Co4Mn3Al (Im-3m) by MACE-MPA-0 (machine-learned potential) -> lowest optical phonon frequency at Γ (imaginary shown as negative) 145.7 cm-1
MnPtPd2Ni4 (P4mm) by PET-OMat-S (machine-learned potential) -> lowest optical phonon frequency at Γ (imaginary shown as negative) 102.2 cm-1
inverse perovskite lithium strontium hydride by PET-OMat-S (machine-learned potential) -> lowest optical phonon frequency at Γ (imaginary shown as negative) 270.9 cm-1
TlInS2-II (R-3m), +6.75% shear strain between [0001] and [11-20] by LDA -> lowest optical phonon frequency at Γ (imaginary shown as negative) 27.41 cm-1
L21 LuCu2In by PET-OMAD-S (machine-learned potential) -> lowest optical phonon frequency at Γ (imaginary shown as negative) 107.5 cm-1
CrSi2 (P6422), -1.2% uniaxial strain along [0001] by PBEsol -> lowest optical phonon frequency at Γ (imaginary shown as negative) 205.4 cm-1
hexagonal CsMgCl3 (P63/mmc) by LDA -> lowest optical phonon frequency at Γ (imaginary shown as negative) 47.57 cm-1
Al3NP2 (P3m1), +3% biaxial strain in the (0001) plane, other dimensions held by r2SCAN -> lowest optical phonon frequency at Γ (imaginary shown as negative) 106.2 cm-1